Computed values

Formula & Symmetry & Case & Method & Remark & Orbital MR (B ⊥ I, Bλ = 100 T nm, three-axis average) [%] & Orbital MR (B ⊥ I, Bλ = 1000 T nm, three-axis average) [%] & Longitudinal orbital magnetoresistance Δρ/ρ at Bℓ = 100 T nm, averaged over three axes [%] & Longitudinal orbital magnetoresistance Δρ/ρ at Bℓ = 1000 T nm, averaged over three axes [%] \\
\hline
IrBaGe$_{3}$ & I4mm & r2SCAN-optimized geometry & PBEsol + Boltzmann transport with a constant mean free path & not checked against measurements & 0.63 & 28 & 0.26 & 9.4 \\